Computed values

Formula, Symmetry, Theory, Remark, net spin moment [Bohr magnetons per atom]
cubic silver(I) selenide, I4132, DFT (r2SCAN), -, 0.00
tetragonal CdSi7P2, I-4m2, DFT (r2SCAN), -, 0.00
orthorhombic BaTb2PdO5, Pnma, DFT (PBEsol), 4f moments left out, 0.00
rhombohedral Na5AgAl2F12, R3, DFT (r2SCAN), -, 0.00
Ca4SnTe5, P4/nmm, r2SCAN+rVV10, -, 0.00
monoclinic LaRhWO6, C2/m, r2SCAN+U, -, 0.00
cubic Be7B, Fm-3m, DFT (PBEsol), -, 0.00
SrCaAlGeO6, F-43m, r2SCAN+rVV10, -, 0.00
rhombohedral Ca2Y2OsIr7, R3m, DFT (r2SCAN), -, 0.00
tetragonal NaCu2SbSe4, I-42m, hybrid DFT (HSE06), -, 0.00
orthorhombic Sr8Zr2Ta19Fe14Co2Ir5Ge5Sb16S8, Imm2, DFT (r2SCAN), -, 0.00
triclinic Ba4La4AlTi7O21N3, P1, DFT (r2SCAN), -, 0.00
B2 VRu, -, DFT (r2SCAN), -, 0.40
tetragonal TiVSiO6, P42nm, r2SCAN+U, -, 0.00
rhombohedral tristrontium aluminate, R3c, hybrid DFT (HSE06), -, 0.00
double perovskite strontium aluminum niobate, -, DFT (r2SCAN), -, 0.00
orthorhombic Cs4CoTiO6, Amm2, r2SCAN+U, -, 0.00
rhombohedral MoZn3Ga3, R-3m, DFT (r2SCAN), -, 0.00
Nb6PbSi, F4132, DFT (r2SCAN), -, 0.00
TiAuGa, R3m, DFT (r2SCAN), -, 0.00
orthorhombic CuHgTeBr, Pmma, HSE06+D3, -, 0.00
cubic SrGe2Br6, Pa-3, hybrid DFT (HSE06), -, 0.00
cubic CsCu3Se3, Pm-3n, DFT (r2SCAN), -, 0.00
trigonal FeCo4RuBe24Al4Si2, P3m1, DFT (r2SCAN), -, 0.00
cubic Hf4C3N, Pm-3m, DFT (r2SCAN), -, 0.00
orthorhombic Al2SnO5, Cmcm, DFT (r2SCAN), -, 0.00
monoclinic RbNbO2F2, Pc, DFT (r2SCAN), -, 0.00
LaCuSnTe, P4/nmm, DFT (PBEsol), -, 0.00
triclinic (CO2)(BF3)2, P-1, r2SCAN+rVV10, -, 0.00
tetragonal K2LiAgTeSe, P4/nmm, DFT (r2SCAN), -, 0.00
orthorhombic copper antimony ditelluride, Cmc21, r2SCAN+rVV10, -, 0.00
cubic NiBe2, Fd-3m, DFT (r2SCAN), -, 0.00